Calculated properties

Q: What does PBE give for F3 Li2 Na1 [#139] (uniaxial strain ε = -1% along [001])?
A: The mean electron effective mass is 0.71 m_e.

Task: estimate the PBEsol result for w-AlN.
Answer: mean electron effective mass 0.30 m_e

Q: What does WC give for cubic perovskite CaZrO3?
A: The mean electron effective mass is 0.50 m_e.

Task: estimate the r2SCAN result for Hf1 O4 Ti1 [#7] (uniaxial strain ε = +0.75% along [001]) (remark: doubtful).
Answer: mean electron effective mass 2.69 m_e

Q: What does PBEsol give for Y4InN5 [R-3m]?
A: The mean electron effective mass is 0.30 m_e.

Task: estimate the GLLB-SC result for Ca1 Ga2 Se4 [#82].
Answer: mean electron effective mass 0.29 m_e

Task: estimate the PBEsol result for Hf1 O6 Pb2 Ti1 [#123] (remark: doubtful).
Answer: mean electron effective mass 0.74 m_e

Task: estimate the PBE result for Na2LiClBr2 [P3m1].
Answer: mean electron effective mass 0.36 m_e

Task: estimate the LDA result for Ge1 Hf2 O8 Si1 [#82].
Answer: mean electron effective mass 1.22 m_e

Task: estimate the PBEsol result for CsSrBr3 [Pnma] (-1.5% uniaxial strain along [010]).
Answer: mean electron effective mass 0.34 m_e

Q: What does PBEsol give for Sn2GeSiN4 [Pmc21]?
A: The mean electron effective mass is 0.29 m_e.

Task: estimate the PBE result for high-temperature clinoenstatite (MgSiO3) [#15] (biaxially strained by +1% in the (010) plane).
Answer: mean electron effective mass 0.41 m_e

Task: estimate the PBEsol result for a two-dimensional structure of Ge1 Se6 Sn2 (strained +3% along both in-plane axes).
Answer: mean electron effective mass 0.30 m_e

Q: What does TPSS give for K1 O6 Sc1 Ti2 [#38] (remark: doubtful)?
A: The mean electron effective mass is 2.03 m_e.

Q: What does r2SCAN+D3(BJ) give for Mo3 S6 Se2 W1 [#6] (uniaxial strain ε = -0.5% along [010]) (remark: doubtful)?
A: The mean electron effective mass is 0.68 m_e.

Task: estimate the PBEsol result for Ge3 N8 Si3 [#5].
Answer: mean electron effective mass 0.37 m_e